Relaxed structures from a DFT study of Ni substituting for Ru at the Σ9 (221)[1-10] symmetric tilt grain boundary in CsCl-type RuAl

They can include metastable forms and reference structures, such as a clean host or a free molecule. Learned potentials proposed many of the starting structures, and made any amorphous part.

A periodic cell (Al72NiRu71), relaxed in r2SCAN with the first 21 atoms held:
144
Lattice="6.328 6.328 0 -6.328 6.328 0 0 0 24.4298" pbc="T T T"
Al 0 2.816 0
Ru -2.109 4.213 0
Ru 2.109 4.213 0
Al -4.219 5.723 0
Al 0 5.723 0
Al 4.219 5.723 0
Al -2.109 9.144 0
Al 2.109 9.144 0
Ru 0 10.541 0
Ru -4.219 7.875 1.265
Ru 0 7.875 1.265
Ru 4.219 7.875 1.265
Al -2.109 6.27 1.67
Al 2.109 6.27 1.67
Al 0 12.598 1.67
Al -2.109 6.27 22.76
Al 2.109 6.27 22.76
Al 0 12.598 22.76
Ru -4.219 7.875 23.165
Ru 0 7.875 23.165
Ru 4.219 7.875 23.165
Ru -4.217 4.908 2.189
Ru 0.001 4.908 2.19
Ru 4.218 4.908 2.189
Al 0.002 9.952 2.649
Al -2.107 3.623 2.654
Al 2.109 3.623 2.654
Ru 0.001 2.12 2.943
Ru -2.108 8.449 2.94
Ru 2.112 8.449 2.94
Al -4.216 7.017 3.687
Al 0.001 7.016 3.68
Al 4.217 7.017 3.687
Ru 0 11.974 4.149
Ru -2.108 5.642 4.164
Ru 2.108 5.642 4.164
Al 0 4.189 4.646
Al -2.108 10.53 4.65
Al 2.108 10.53 4.649
Ru -2.114 2.825 5.095
Ru 2.114 2.825 5.095
Ru 0 9.15 5.089
Al 0 1.451 5.562
Al -2.109 7.778 5.561
Al 2.109 7.778 5.561
Ru -4.218 6.335 6.112
Ru 0 6.325 6.102
Ru 4.219 6.336 6.112
Al 0.001 11.231 6.606
Al -2.112 4.895 6.664
Al 2.113 4.895 6.663
Ru 0.001 3.521 7.126
Ru -2.093 9.852 7.137
Ru 2.094 9.852 7.137
Al -2.107 2.143 7.574
Al 2.108 2.142 7.574
Al 0 8.444 7.552
Ru 0 0.674 8.059
Ru -2.109 7.04 8.059
Ru 2.11 7.04 8.058
Al -4.201 5.648 8.548
Al 4.201 5.648 8.547
Al 0 5.681 8.544
Ni -0.001 10.535 9.087
Ru -2.108 4.223 9.244
Ru 2.107 4.223 9.245
Al -0.001 2.717 9.564
Al -2.128 9.055 9.573
Al 2.127 9.055 9.574
Ru -4.231 7.748 10.031
Ru 4.231 7.748 10.031
Ru -0.001 7.837 10.034
Al 0 0.015 10.519
Al -2.13 6.371 10.544
Al 2.13 6.372 10.543
Ru 0.002 4.8 10.943
Ru 4.346 4.768 10.949
Ru -4.343 4.769 10.95
Al -2.132 3.529 12.025
Al 2.132 3.529 12.029
Ru -0.001 2.145 12.219
Al -4.235 6.929 12.215
Al -0.001 6.932 12.201
Al 4.233 6.928 12.215
Ru -2.116 8.436 12.217
Ru 2.114 8.436 12.217
Al -0.001 9.817 12.412
Ru -4.188 4.782 13.49
Ru -0.001 4.768 13.482
Ru 4.187 4.782 13.49
Al -0.001 0.046 13.893
Al -2.103 6.392 13.879
Al 2.102 6.391 13.879
Ru -4.218 7.742 14.409
Ru 0 7.747 14.396
Ru 4.217 7.743 14.409
Al 0 2.691 14.87
Al -2.101 9.033 14.864
Al 2.101 9.033 14.864
Ru -2.103 4.205 15.138
Ru 2.103 4.205 15.138
Ru 0.001 10.548 15.18
Al -4.22 5.645 15.9
Al 0 5.641 15.894
Al 4.22 5.645 15.9
Ru 0 0.69 16.39
Ru -2.107 7.017 16.377
Ru 2.107 7.017 16.377
Al -2.111 2.134 16.862
Al 2.11 2.135 16.861
Al 0 8.464 16.857
Ru -0.001 3.511 17.307
Ru -2.11 9.837 17.305
Ru 2.109 9.837 17.305
Al -2.11 4.878 17.765
Al 2.109 4.878 17.765
Al 0 11.207 17.778
Ru -4.217 6.327 18.324
Ru 0 6.326 18.321
Ru 4.217 6.327 18.324
Al 0 1.448 18.882
Al -2.109 7.775 18.875
Al 2.109 7.775 18.875
Ru -2.109 2.817 19.339
Ru 2.109 2.817 19.338
Ru 0 9.142 19.337
Al 0 4.192 19.785
Al -2.109 10.519 19.785
Al 2.109 10.519 19.785
Ru -2.11 5.636 20.265
Ru 2.109 5.636 20.264
Ru 0 11.964 20.267
Al -4.219 7.011 20.75
Al 0 7.009 20.748
Al 4.218 7.011 20.749
Ru 0 2.117 21.494
Ru -2.109 8.444 21.491
Ru 2.108 8.444 21.491
Al -2.11 3.623 21.778
Al 2.109 3.623 21.778
Al 0 9.95 21.777
Ru -4.219 4.905 22.242
Ru 0 4.906 22.241
Ru 4.218 4.905 22.241

A periodic cell (Al72NiRu71), relaxed in r2SCAN with the first 21 atoms held:
144
Lattice="6.328 6.328 0 -6.328 6.328 0 0 0 24.4298" pbc="T T T"
Al 0 2.816 0
Ru -2.109 4.213 0
Ru 2.109 4.213 0
Al -4.219 5.723 0
Al 0 5.723 0
Al 4.219 5.723 0
Al -2.109 9.144 0
Al 2.109 9.144 0
Ru 0 10.541 0
Ru -4.219 7.875 1.265
Ru 0 7.875 1.265
Ru 4.219 7.875 1.265
Al -2.109 6.27 1.67
Al 2.109 6.27 1.67
Al 0 12.598 1.67
Al -2.109 6.27 22.76
Al 2.109 6.27 22.76
Al 0 12.598 22.76
Ru -4.219 7.875 23.165
Ru 0 7.875 23.165
Ru 4.219 7.875 23.165
Ru -4.218 4.904 2.189
Ru 0 4.904 2.189
Ru 4.219 4.904 2.189
Al -2.108 3.621 2.653
Al 2.111 3.621 2.652
Al 0.002 9.95 2.652
Ru 0.002 2.117 2.939
Ru -2.107 8.444 2.94
Ru 2.111 8.444 2.94
Al -4.218 7.006 3.686
Al 0.001 7.008 3.684
Al 4.22 7.006 3.686
Ru -2.108 5.634 4.164
Ru 2.108 5.634 4.164
Ru 0 11.961 4.168
Al 0 4.189 4.648
Al -2.109 10.519 4.65
Al 2.11 10.519 4.65
Ru -2.11 2.813 5.093
Ru 2.11 2.813 5.092
Ru 0 9.142 5.091
Al 0 1.434 5.558
Al -2.109 7.769 5.561
Al 2.109 7.769 5.561
Ru -4.213 6.322 6.113
Ru 0 6.325 6.114
Ru 4.214 6.321 6.113
Al -2.108 4.875 6.663
Al 2.109 4.875 6.663
Al 0.001 11.205 6.668
Ru 0.001 3.49 7.12
Ru -2.106 9.83 7.13
Ru 2.107 9.83 7.129
Al -2.115 2.123 7.57
Al 2.115 2.123 7.569
Al 0 8.465 7.567
Ru 0 0.68 8.062
Ru -2.082 7.012 8.074
Ru 2.082 7.012 8.074
Al -4.214 5.639 8.538
Al -0.001 5.609 8.524
Al 4.213 5.638 8.539
Ru -2.108 4.207 9.273
Ru 2.107 4.207 9.272
Ru -0.001 10.498 9.295
Al -0.001 2.7 9.562
Al -2.097 9.023 9.561
Al 2.095 9.023 9.561
Ru -4.206 7.749 10.023
Ni 0 7.715 9.964
Ru 4.206 7.748 10.023
Al 0 0.05 10.542
Al -2.115 6.368 10.549
Al 2.116 6.367 10.55
Ru 0.001 4.797 10.946
Ru -4.227 4.77 10.952
Ru 4.232 4.77 10.953
Al -0.001 6.964 12.145
Ru -0.001 2.13 12.204
Al -2.118 3.511 12.212
Al 2.117 3.511 12.208
Al -4.221 6.942 12.206
Al 4.219 6.942 12.206
Ru -2.076 8.449 12.172
Ru 2.074 8.449 12.172
Al 0 9.901 12.487
Ru -4.185 4.81 13.477
Ru 0 4.806 13.474
Ru 4.183 4.81 13.478
Al -0.001 0.064 13.887
Al -2.096 6.408 13.871
Al 2.095 6.408 13.871
Ru -4.21 7.772 14.388
Ru -0.001 7.763 14.363
Ru 4.209 7.772 14.388
Al 0 2.721 14.852
Al -2.093 9.059 14.856
Al 2.093 9.06 14.856
Ru -2.105 4.227 15.146
Ru 2.104 4.227 15.146
Ru -0.001 10.569 15.192
Al -4.219 5.668 15.895
Al 0 5.665 15.889
Al 4.218 5.668 15.895
Ru 0 0.716 16.371
Ru -2.107 7.039 16.368
Ru 2.107 7.039 16.367
Al 0 8.478 16.841
Al -2.111 2.151 16.852
Al 2.111 2.151 16.852
Ru 0 3.529 17.302
Ru -2.11 9.854 17.303
Ru 2.108 9.854 17.303
Al -2.11 4.897 17.763
Al 2.109 4.897 17.763
Al 0 11.23 17.773
Ru -4.217 6.343 18.32
Ru 0 6.343 18.317
Ru 4.216 6.343 18.32
Al 0 1.457 18.872
Al -2.11 7.786 18.869
Al 2.109 7.786 18.869
Ru -2.108 2.828 19.334
Ru 2.108 2.828 19.334
Ru 0 9.154 19.332
Al -0.001 4.204 19.78
Al -2.11 10.529 19.78
Al 2.109 10.529 19.78
Ru -2.11 5.645 20.263
Ru 2.108 5.645 20.263
Ru -0.001 11.973 20.265
Al -4.219 7.02 20.746
Al -0.001 7.019 20.745
Al 4.218 7.02 20.746
Ru -0.001 2.122 21.491
Ru -2.109 8.449 21.489
Ru 2.109 8.449 21.489
Al -2.11 3.626 21.775
Al 2.109 3.626 21.776
Al 0 9.953 21.775
Ru -4.219 4.909 22.239
Ru 0 4.91 22.239
Ru 4.218 4.909 22.239

A periodic cell (Al72NiRu71), relaxed in r2SCAN with the first 21 atoms held:
144
Lattice="6.328 6.328 0 -6.328 6.328 0 0 0 24.4298" pbc="T T T"
Al 0 2.816 0
Ru -2.109 4.213 0
Ru 2.109 4.213 0
Al -4.219 5.723 0
Al 0 5.723 0
Al 4.219 5.723 0
Al -2.109 9.144 0
Al 2.109 9.144 0
Ru 0 10.541 0
Ru -4.219 7.875 1.265
Ru 0 7.875 1.265
Ru 4.219 7.875 1.265
Al -2.109 6.27 1.67
Al 2.109 6.27 1.67
Al 0 12.598 1.67
Al -2.109 6.27 22.76
Al 2.109 6.27 22.76
Al 0 12.598 22.76
Ru -4.219 7.875 23.165
Ru 0 7.875 23.165
Ru 4.219 7.875 23.165
Ru -4.218 4.908 2.19
Ru 0.001 4.906 2.189
Ru 4.219 4.906 2.189
Al -2.107 3.623 2.652
Al 2.111 3.622 2.655
Al 0.001 9.951 2.652
Ru 0.004 2.117 2.943
Ru -2.11 8.445 2.943
Ru 2.112 8.447 2.942
Al -4.217 7.011 3.693
Al 0.001 7.013 3.681
Al 4.22 7.013 3.681
Ru -2.108 5.639 4.166
Ru 2.11 5.638 4.165
Ru 0 11.967 4.166
Al 0.002 4.194 4.647
Al -2.111 10.522 4.647
Al 2.11 10.526 4.647
Ru -2.107 2.82 5.092
Ru 2.109 2.82 5.1
Ru -0.003 9.147 5.092
Al 0.002 1.447 5.564
Al -2.11 7.775 5.564
Al 2.109 7.776 5.554
Ru -4.218 6.328 6.13
Ru 0.002 6.331 6.106
Ru 4.217 6.332 6.106
Al -2.109 4.887 6.66
Al 2.11 4.89 6.669
Al 0.001 11.215 6.66
Ru 0.003 3.517 7.125
Ru -2.111 9.844 7.125
Ru 2.11 9.838 7.119
Al -2.104 2.132 7.569
Al 2.11 2.141 7.581
Al -0.005 8.46 7.568
Ru 0.012 0.689 8.062
Ru -2.121 7.018 8.062
Ru 2.109 7.036 8.059
Al 0.002 5.656 8.534
Al 4.216 5.656 8.534
Al -4.219 5.602 8.589
Ru -2.11 4.211 9.242
Ru -0.001 10.539 9.243
Ru 2.108 4.212 9.28
Al -0.001 2.709 9.573
Al -2.11 9.036 9.573
Al 2.109 9.098 9.571
Ru -4.218 7.723 10.038
Ru 0.014 7.77 10.032
Ru 4.205 7.769 10.032
Al -0.019 0.037 10.54
Al -2.089 6.363 10.54
Al 2.11 6.405 10.541
Ni -4.217 4.774 10.969
Ru 0.02 4.795 10.954
Ru 4.205 4.794 10.953
Al -2.1 3.544 12.055
Al -0.009 9.872 12.064
Ru 0.003 2.103 12.211
Al 2.109 3.498 12.24
Al -4.219 6.886 12.213
Al 0 6.949 12.217
Al 4.218 6.948 12.217
Ru -2.113 8.431 12.211
Ru 2.109 8.507 12.195
Ru -4.218 4.76 13.468
Ru -0.008 4.786 13.474
Ru 4.227 4.787 13.474
Al 0.002 0.055 13.879
Al -2.111 6.384 13.879
Al 2.109 6.401 13.873
Ru -4.219 7.755 14.39
Ru 0 7.755 14.407
Ru 4.219 7.755 14.407
Al 0.004 2.708 14.859
Al -2.112 9.036 14.859
Al 2.11 9.032 14.877
Ru -2.113 4.211 15.148
Ru 2.11 4.222 15.145
Ru 0.004 10.539 15.149
Al -4.218 5.643 15.878
Al -0.001 5.648 15.892
Al 4.22 5.648 15.892
Ru 0.002 0.692 16.374
Ru -2.11 7.02 16.374
Ru 2.11 7.018 16.378
Al 2.11 2.139 16.848
Al -2.109 2.137 16.861
Al 0 8.465 16.861
Ru 0 3.512 17.3
Ru -2.11 9.84 17.3
Ru 2.109 9.842 17.309
Al -2.108 4.882 17.764
Al 2.109 4.88 17.766
Al -0.001 11.21 17.765
Ru -4.219 6.33 18.312
Ru 0 6.328 18.32
Ru 4.219 6.328 18.32
Al 0 1.448 18.872
Al -2.109 7.776 18.872
Al 2.11 7.775 18.875
Ru -2.11 2.819 19.335
Ru 2.11 2.816 19.333
Ru 0.001 9.147 19.335
Al 0.001 4.192 19.782
Al -2.11 10.52 19.782
Al 2.109 10.524 19.785
Ru -2.109 5.637 20.263
Ru 2.109 5.636 20.264
Ru -0.001 11.965 20.263
Al -4.219 7.012 20.744
Al 0 7.012 20.747
Al 4.218 7.012 20.747
Ru -0.001 2.117 21.489
Ru -2.109 8.445 21.489
Ru 2.109 8.445 21.49
Al -2.11 3.623 21.777
Al 2.109 3.621 21.775
Al 0 9.951 21.777
Ru -4.219 4.907 22.24
Ru 0 4.905 22.24
Ru 4.218 4.905 22.24

A periodic cell (Al72NiRu71), relaxed in r2SCAN with the first 21 atoms held:
144
Lattice="6.328 6.328 0 -6.328 6.328 0 0 0 24.4298" pbc="T T T"
Al 0 2.816 0
Ru -2.109 4.213 0
Ru 2.109 4.213 0
Al -4.219 5.723 0
Al 0 5.723 0
Al 4.219 5.723 0
Al -2.109 9.144 0
Al 2.109 9.144 0
Ru 0 10.541 0
Ru -4.219 7.875 1.265
Ru 0 7.875 1.265
Ru 4.219 7.875 1.265
Al -2.109 6.27 1.67
Al 2.109 6.27 1.67
Al 0 12.598 1.67
Al -2.109 6.27 22.76
Al 2.109 6.27 22.76
Al 0 12.598 22.76
Ru -4.219 7.875 23.165
Ru 0 7.875 23.165
Ru 4.219 7.875 23.165
Ru -4.218 4.907 2.189
Ru 0.001 4.906 2.189
Ru 4.219 4.906 2.189
Al -2.108 3.623 2.652
Al 2.111 3.623 2.651
Al 0.001 9.951 2.652
Ru 0.003 2.118 2.941
Ru -2.108 8.446 2.941
Ru 2.112 8.447 2.939
Al -4.217 7.011 3.685
Al 0.001 7.013 3.682
Al 4.22 7.013 3.682
Ru -2.107 5.639 4.165
Ru 2.11 5.637 4.163
Ru -0.001 11.967 4.165
Al 0.001 4.194 4.647
Al -2.109 10.522 4.647
Al 2.11 10.525 4.644
Ru -2.109 2.82 5.093
Ru 2.109 2.819 5.092
Ru 0 9.148 5.093
Al 0.001 1.447 5.56
Al -2.11 7.775 5.559
Al 2.109 7.776 5.552
Ru -4.218 6.329 6.113
Ru 0 6.331 6.109
Ru 4.219 6.331 6.108
Al -2.107 4.885 6.663
Al 2.11 4.884 6.66
Al -0.001 11.214 6.663
Ru 0 3.512 7.125
Ru -2.108 9.84 7.125
Ru 2.11 9.842 7.117
Al -2.108 2.138 7.572
Al 2.11 2.132 7.57
Al 0 8.465 7.573
Ru -0.005 0.692 8.061
Ru -2.103 7.02 8.06
Ru 2.11 7.027 8.052
Al -4.219 5.64 8.538
Al 0.005 5.651 8.537
Al 4.214 5.651 8.537
Ru -2.104 4.208 9.28
Ru 2.109 4.203 9.257
Ru -0.006 10.536 9.28
Al 2.108 9.055 9.546
Al 0.002 2.704 9.567
Al -2.113 9.032 9.567
Ru -4.219 7.741 10.027
Ru 4.197 7.769 10.05
Ru 0.021 7.769 10.05
Al -0.005 0.055 10.547
Al -2.104 6.383 10.547
Al 2.109 6.372 10.52
Ru 0.009 4.782 10.95
Ru 4.214 4.782 10.949
Ru -4.216 4.775 10.972
Ru -0.012 2.12 12.215
Al -2.139 3.496 12.222
Al 2.109 3.512 12.211
Al -4.219 6.948 12.215
Al -0.015 6.915 12.215
Al 4.233 6.915 12.215
Ru -2.099 8.447 12.216
Ni 2.109 8.404 12.215
Al 0.029 9.823 12.215
Ru -4.22 4.776 13.459
Ru 0.009 4.783 13.482
Ru 4.21 4.783 13.481
Al -0.006 0.057 13.883
Al -2.104 6.384 13.884
Al 2.109 6.375 13.911
Ru -4.219 7.742 14.403
Ru 0.021 7.77 14.38
Ru 4.197 7.77 14.379
Al 0.002 2.705 14.864
Al -2.112 9.033 14.864
Al 2.11 9.057 14.885
Ru -0.006 10.537 15.149
Ru -2.104 4.21 15.15
Ru 2.109 4.205 15.171
Al -4.219 5.641 15.892
Al 0.004 5.652 15.894
Al 4.214 5.652 15.894
Ru -0.005 0.693 16.371
Ru -2.104 7.022 16.371
Ru 2.109 7.029 16.379
Al -2.109 2.139 16.857
Al 2.109 2.134 16.86
Al -0.001 8.468 16.858
Ru -0.001 3.514 17.306
Ru -2.11 9.842 17.306
Ru 2.109 9.844 17.313
Al -2.108 4.886 17.767
Al 2.109 4.884 17.77
Al -0.002 11.214 17.766
Ru -4.219 6.33 18.317
Ru 0 6.332 18.322
Ru 4.218 6.331 18.322
Al 0 1.448 18.871
Al -2.11 7.776 18.871
Al 2.109 7.777 18.878
Ru -2.109 2.82 19.337
Ru 2.109 2.819 19.338
Ru 0 9.148 19.337
Al 0 4.194 19.783
Al -2.11 10.521 19.783
Al 2.109 10.525 19.786
Ru -2.109 5.638 20.265
Ru 2.109 5.638 20.266
Ru -0.002 11.966 20.265
Al -4.219 7.012 20.745
Al -0.001 7.013 20.748
Al 4.218 7.014 20.748
Ru 0 2.117 21.491
Ru -2.109 8.446 21.491
Ru 2.109 8.447 21.492
Al -2.109 3.623 21.777
Al 2.109 3.623 21.778
Al -0.001 9.951 21.778
Ru -4.219 4.907 22.241
Ru 0 4.906 22.241
Ru 4.218 4.906 22.241
